Crystal; Space group; System; Method; Remark; Result
ScGaAlN3; #107; +4.5% biaxial strain parallel to (110); DFT-PBEsol; -; calculated smallest direct gap 0.749 eV
YTaN2O; #46; -; SevenNet-0 (machine-learned potential); -; formation energy -1.95 eV/atom
Ca4PbTeSe4; #87; -; r2SCAN+rVV10; -; hole mass (harmonic mean over directions) 0.192 m_e
Cs3Rb2AuSb2; #166; -; HISS; -; calculated band gap 1.77 eV
CaY2Te3; P-3m1; -; DFT (LDA); -; formation energy -1.52 eV/atom
TiHf2B6; P6/mmm; on the lattice of ScHf2B6; DFT-r2SCAN; -; "mean distance to the nearest neighbour 2.033 Å; mean distance from the Ti site to its 12 nearest neighbours 2.501 Å"
CeAg2Ga; #225; -; SevenNet-0 (machine-learned potential); without LO-TO splitting; highest zone-center phonon 104 cm-1
LuSc3O6; #146; -; r2SCAN+D3(BJ)-ATM; -; static dielectric constant 17.6
CaAl2O4; P21/m; +1.6% biaxial strain in the (001) plane, other dimensions held; DFT-PBEsol; -; "energy relative to the unstrained cell 6.782 meV/atom; mean in-plane stress, positive in tension 6.353 GPa"
NbZr5N6; P4/mmm; -; DFT-PBEsol; -; volume 11.6 Å³/atom
CaMgAsO4F; #15; 12 GPa; DFT-PBEsol; without LO-TO splitting; highest zone-center phonon 894 cm-1
YSc2In2N5; #166; -2.25% biaxial strain parallel to (0001); DFT-r2SCAN; -; "lattice constant a 3.238 Å; lattice constant c 40.15 Å; density 6.537 g/cm³; mean distance to the nearest neighbour 2.287 Å; shortest distance from Sc to its first shell of neighbours 2.249 Å; longest distance from Sc to its first shell of neighbours 2.277 Å"